At the r²SCAN molecular dynamics level, the recoil ejection of CuO from the surface of clean Cu(111) surface after addition of 6.1 O/nm² (whole CuO group kicked away from the surface along its normal, ligands shared with neighbours included, 9 Cu-Cu and 2 O-Cu surface bonds, Cu 1.13 Å below the topmost atom, 0.66 nm² slab cell at 0 K, single trajectory, 7.654 eV recoil) shows a net rise of the CuO over the first 13.5 fs of 0.560 Å, a net rise of the CuO over the first 26.33 fs of 1.04 Å, a net rise of the CuO over the first 42.09 fs of 1.54 Å, a net rise of the CuO over the first 61.57 fs of 2.04 Å, a net rise of the CuO over the first 80.65 fs of 2.57 Å and a net rise of the CuO over the first 98.5 fs of 3.03 Å.